Simulation summary

silver yttrium indium sulfide Ag2YInS4 (I-4, #82) by SevenNet-l3i5 (machine-learned potential) -> ΔE_f -0.81 eV per atom
AuAg3In3Ga (Amm2), -1% biaxial strain in the (010) plane by PET-OMat-S (machine-learned potential) -> strain energy 1.022 meV per atom, ⟨σ_∥⟩ (tension positive) -0.830 GPa
beryllium carbide Be2C (Fm-3m, #225), uniaxially strained by -2.25% along [111] by PET-OMAD-S (machine-learned potential) -> strain energy 4.893 meV per atom, uniaxial stress (tension positive) -10.70 GPa
Ca2VPtO6 (C2/m) by PBE -> average DOS within approximately ±0.2 eV of the Fermi level 0.276 states/eV per atom, spin polarization near the Fermi level 96.24 %, largest atomic spin magnetic moment 0.908 Bohr magnetons
ordered In0.75Ga0.25Sb0.5P0.5 (Cmm2, #35), at p = 2 GPa by PET-OMAD-S (machine-learned potential) -> volume 27.3 A^3/atom
Fe3MnPtNi intermetallic (P4mm, #99), -0.75% (001) biaxial strain by PBEsol (remark: doubtful) -> cell parameter a 2.540 Å, cell length c 10.71 Å, ρ 11.45 g/cm³, average nearest-neighbor distance ⟨d_NN⟩ 2.481 Å, minimum distance from Ni to its nearest neighbors 2.479 Å, longest Ni bond length in the first coordination shell 2.540 Å
Mg3Zn2Cd3Te8 (Pm) by rSCAN -> CBM effective mass 0.13 mₑ
WMoIrAg intermetallic (Pmm2, #25), constrained to the WMoIrCu lattice by LAK -> calculated band gap 0.00 eV